According to TPSS, Li6O2ClBr (P4/mmm, #123) ((001) biaxial strain, ε = +1%) has a calculated energy gap of 4.79 eV.

According to r²SCAN, Pd2GeIn (C222, #21) (external pressure of 7.5 GPa) has a calculated energy gap of 0.00 eV.

At the LDA level, PdNiGe2 (palladium nickel germanide) (P2_1/m, #11) (under biaxial strain of +3% in the (001) plane, other dimensions fixed) shows a calculated energy gap of 0.00 eV.

According to PBEsol, Na3SbSeS3 (R3m, #160) has a calculated energy gap of 1.70 eV.